At the HSE06 level, a (100)-oriented surface of monoclinic CoSi$_2$Ta$_2$ (C2/m) (16.8 Å film) shows a theoretical energy band gap of 0.00 eV.

At the HSE06 level, a (100) film of AlMo (about 8 Å thick, with Ti for the outermost Al) shows a theoretical energy band gap of 0.00 eV.

According to HSE12s, a (110)-oriented surface of tetragonal Al$_2$CoNi$_2$Pt (P4mm) (8.0 Å film) has a theoretical energy band gap of 0.00 eV.

According to r²SCAN, a (11$\bar{2}$0)-oriented surface of hexagonal Cu$_2$GeLa$_2$Sn (P$\bar{6}$m2) (4.4 Å film) has a theoretical energy band gap of 0.24 eV.

According to HSE06, a (010)-oriented surface of monoclinic MgN$_6$Sc$_5$ (C2/m) (4.7 Å film) has a theoretical energy band gap of 0.00 eV.

According to HSE06, the (110) surface of BaSrPdAg (F-43m) (13.5 Å film) has a theoretical energy band gap of 0.00 eV.

At the HISS+SOC level, a (010)-oriented surface of orthorhombic BaGeNi (Pnma) (4.2 Å film) shows a theoretical energy band gap of 0.64 eV.

According to N12, tetragonal Rh$_5$SiZn$_4$ (P4/mmm) has a theoretical energy band gap of 0.00 eV.

According to HSE06, a (010)-oriented surface of orthorhombic Ca$_2$SrTe$_3$ (Immm) (6.4 Å film) has a theoretical energy band gap of 2.84 eV.

At the r²SCAN level, a (100)-oriented surface of tetragonal Au$_2$CaSi$_2$ (I4/mmm) (6.5 Å film) shows a theoretical energy band gap of 0.00 eV.

According to LDA+U, BaSrNiF6 (P3m1) has a theoretical energy band gap of 4.51 eV.

At the HSEsol level, a sheet of SnGeBi4Te8 (P2/m) (1 layer) shows a theoretical energy band gap of 0.98 eV.